{"compound": "Ru(0001), with a quarter layer of O in hcp hollows (2×2)", "system": "surface Ru atom (bonded to 9 Ru, and to N of the adsorbate; 1.1 Å below the adsorbate-free surface's top heavy atom) beside intact adsorbed SiH3(NMe2), coverage 0.99 per nm²", "method": "r2SCAN ΔSCF on r2SCAN+rVV10 geometries", "remark": "its lab check passed, but had no case like this; at best metastable, as a reacted form is lower", "Ru 3d5/2 XPS peak position on a Fermi-referenced binding-energy scale calibrated with one measured line [eV]": 279.62, "Ru 3d5/2 binding energy shift relative to the substrate peak [eV]": -0.38, "initial-state part of BE(Ru 3d5/2) − BE(substrate Ru 3d5/2) [eV]": -0.33, "final-state component of the Ru 3d5/2 CLS (referenced to the substrate line) [eV]": -0.05}
{"compound": "clean RuAl(110)", "system": "surface Ru atom (bonded to 6 Al and 4 Ru, and to N of the adsorbate; level with the adsorbate-free surface's top heavy atom; one of 2 alike) beside intact adsorbed NH, at a coverage of 1.00/nm²", "method": "RPBE ΔSCF on r2SCAN+rVV10 geometries", "remark": "its lab check passed, but had no case like this; its calibration, in a metal, may not carry over", "Ru 3d5/2 XPS peak position on a Fermi-referenced binding-energy scale calibrated with one measured line [eV]": 279.05}